Simulation summary

| crystal | symmetry | system | theory | remark | result |
|---|---|---|---|---|---|
| wurtzite InN | P6_3mc, no. 186 | -0.5% strain applied along the [0001] axis | AM05 | - | strain energy per atom 0.234 meV per atom; uniaxial stress σ (positive in tension) -0.862 GPa |
| nevskite (BiSe) | P-3m1 | +0.5% biaxial strain in the (0001) plane | PET-OMAD-S+D3(BJ) (machine-learned potential) | - | strain energy per atom 0.183 meV per atom; half-trace of the in-plane stress tensor (compression negative) 0.176 GPa |
| CaCu3Zn2 | Cmmm, no. 65 | -3% biaxial strain in (010), no Poisson relaxation | PET-MAD-S 1.6 (machine-learned potential) | - | strain energy per atom 18.53 meV per atom; half-trace of the in-plane stress tensor (compression negative) -6.885 GPa |
| ScInAlN3 | Imm2, no. 44 | -0.5% strain applied along the [001] axis | SevenNet-l3i5 (machine-learned potential) | - | strain energy per atom 0.247 meV per atom; uniaxial stress σ (positive in tension) -1.422 GPa |
| HfSi5N8 | I-4, no. 82 | -0.8% strain applied along the [001] axis | PBEsol | - | strain energy per atom 0.288 meV per atom; uniaxial stress σ (positive in tension) -1.019 GPa |
| Sc2TaNbO8 | P2, no. 3 | uniaxial strain ∥ [001]: -2.25%, transverse dimensions constant | PBEsol | - | strain energy per atom 6.122 meV per atom; uniaxial stress σ (positive in tension) -6.980 GPa |
| brookite TiO2 | Pbca | +3% uniaxial strain along [010] | rigid-ion Morse (force field) | - | strain energy per atom 7.599 meV per atom; uniaxial stress σ (positive in tension) 7.615 GPa |
| MnZn4 | Im-3m, no. 229 | -1% strain applied along the [001] axis | PET-OMat-S (machine-learned potential) | not the ground state | strain energy per atom 0.149 meV per atom; uniaxial stress σ (positive in tension) -0.260 GPa |
| GaAlNP | Pmm2, no. 25 | -1% (001) biaxial strain | LDA | - | strain energy per atom 1.722 meV per atom; half-trace of the in-plane stress tensor (compression negative) -1.787 GPa |
| InGa3TeSe3 | P3m1, no. 156 | +1% strain applied along the [11-20] axis | r²SCAN+D4 | - | strain energy per atom 0.651 meV per atom; uniaxial stress σ (positive in tension) 0.755 GPa |
| KNO3 | R3m | +3% uniaxial strain along [1-100], other dimensions held | PBE | - | strain energy per atom 0.924 meV per atom; uniaxial stress σ (positive in tension) 0.981 GPa |
| RbC8 | P6/mmm, no. 191 | -1.5% (0001) biaxial strain | CHGNet 0.3.0 (machine-learned potential) | - | strain energy per atom 11.09 meV per atom; half-trace of the in-plane stress tensor (compression negative) -8.203 GPa |